Compound  System  Functional  Remark  Result
beta-Si₃N₄  nearest-neighbor V_{Si}–V_{N} pair, charge +1, spin 1, on the N site with 3 Si at a mean 1.73 Å, about C1 symmetry, nucleus: N with 2 Si at 1.64 Å, 3.09 Å from the atom with the most spin  HSE06  -  isotropic hyperfine parameter A_iso of ¹⁴N 12.2 MHz; ¹⁴N anisotropic hyperfine constant b (A∥ = a + 2b) 2.45 MHz; quadrupolar coupling constant CQ for nitrogen-14 -1.02 MHz; asymmetry parameter η 0.35; N↑ − N↓ in the atom's Voronoi cell 0.120 electrons; site-projected net spin of s character (PAW sphere) 0.010 electrons
reaction Ti(cyclo[CCHCHCHCH])(CH3)2(Cp)* → Ti(CH3)2(Cp)* + cyclo[CCHCHCHCH]* on Si-terminated C54-TiSi2(111)  -  harmonic transition-state theory on rev-vdW-DF2  this method missed its lab check on barriers; the path may rise further; only an estimate, as no saddle converged  log10(kf/s⁻¹) at 200 °C 3.7; log10(kf/s⁻¹) at 300 °C 5.3; log10(kf/s⁻¹) at 400 °C 6.5
Al-doped Σ3 (112)[11̄0] symmetric tilt grain boundary in bcc Mo  Γ = 1/0.73 atoms/nm²  PBEsol  the same calculation in r2SCAN missed its lab check  solute segregation energy to the lowest-energy site from a substitutional site in bulk Mo (negative if bound) 0.01 eV
heterogeneous reaction MoO₂Br₂(gas) + 5 SiH₂Cl₂(gas) → MoSi₂(solid) + SiBr₂(gas) + 2 SiO(gas) + 10 HCl(gas)  -  rev-vdW-DF2  this method missed its lab check, putting depositions too far uphill  reaction energy without zero-point or thermal corrections 9.17 eV; ΔG at 200 °C with each gas at 1 bar 4.60 eV; ΔG at 300 °C with each gas at 1 bar 3.70 eV; ΔG at 400 °C with each gas at 1 bar 2.81 eV